crystal & space group & case & theory & calculated band gap [eV] \\
\hline
Cs$_{3}$AgF$_{4}$(100) & Immm & 10.1 Å film & HSE06 & 3.08 \\
HfTi2Al2 & - & (100) film, about 7 Å thick (on the ordered crystal's own axes), with Mg for the outermost Al & r2SCAN & 0.00 \\
TaRhNiCu & I$\bar{4}$m2 & - & WC & 0.00 \\
BaPt$_{2}$Zn$_{2}$ & I4/mmm & - & r²SCAN+SOC & 0.00 \\
Sr$_{2}$Ir$_{2}$CuSi$_{3}$(010) & Amm2 & 8.4 Å film & PBEsol & 0.00 \\
CdZn$_{4}$SSe$_{4}$(100) & I$\bar{4}$m2 & 8.0 Å film & HSE12 & 2.93 \\
HfZrSnSe$_{6}$ & R3 & - & r²SCAN+rVV10 & 0.29 \\
RaAg$_{2}$SiS$_{4}$ & I222 & - & HSE12s & 2.14 \\
Zr$_{4}$CO & P2/m & - & HSE06 & 0.00 \\
RbAgO2 & C2/c & (100) surface, 16.3 Å film & HSE06 & 2.20 \\
Nb$_{2}$WRuO$_{8}$(010) & Cmmm & 6.9 Å film & LDA & 0.00 \\
BeZnS$_{2}$ & Pmn2$_{1}$ & - & HLE17 & 4.24 \\
CaPtSi & P2$_{1}$/c & - & PBEsol & 0.00 \\
NbAu$_{2}$Ag & R3m & - & HSE06 & 0.00 \\
AlSnTe & C2/m & - & HSE06+D3(BJ) & 0.42 \\
PbGe$_{2}$Br$_{6}$ & C2/m & - & HISS & 3.33 \\
ZnSiO3 & Pnc2 & (010) surface, 10.8 Å film & r2SCAN & 3.47 \\
TiTa2C2 & C2/c & (110) surface, 8.8 Å film & r2SCAN & 0.00 \\
Zr$_{2}$RhAu$_{6}$(001) & C2/m & 12.5 Å film & HSE06 & 0.00 \\
Y5PtZn4 & P4/mmm & (110) surface, 10.0 Å film & HSEsol & 0.00 \\
CsFe2Se3 & Cmcm & (110) surface, 14.8 Å film & HISS & 0.00 \\
Ca$_{2}$Pd$_{2}$Ge(010) & C2/c & 11.2 Å film & rev-vdW-DF2 & 0.00 \\
CsCl-type VMn & - & - & rMS-RPBEl & 0.00 \\
CdZn3Se2Te2 & Cm & (010) surface, 10.5 Å film & HSE06 & 2.41 \\